DFT results

At the GW (G0W0@PBE) level, BaPbZr2O6 (Pmm2) (-3% biaxial strain in the (001) plane) shows a calculated VBM–CBM gap of 5.0 eV.
At the hybrid DFT (HSE06) level, ScBi₂AlO₆ (R3, #146) shows a calculated VBM–CBM gap of 4.0 eV.
According to hybrid DFT (HSE06), La₂ScAlO₆ (P6̄m2, #187) has a calculated VBM–CBM gap of 4.9 eV.
According to DFT-PBEsol, Cu₆S₅Se (P3m1, #156) has a calculated VBM–CBM gap of 0.0 eV.